Simulation summary

GeSi3 (space group P-4m2), Te on Ge's site, an ordered alloy / r2SCAN (remark: may be far off, from a poor partition) / Bader charge of the Te atom (defect charge +2) -0.64 e / Bader charge of the Te atom (defect charge +1) -0.53 e / Bader charge of the Te atom (defect charge 0) -0.52 e
FeSi-type RuSi (space group P213, #198), Te dopant on a Si site / r2SCAN / Bader charge of the Te atom (defect charge +2) 0.30 e / Bader charge of the Te atom (defect charge +1) 0.28 e / Bader charge of the Te atom (defect charge 0) 0.26 e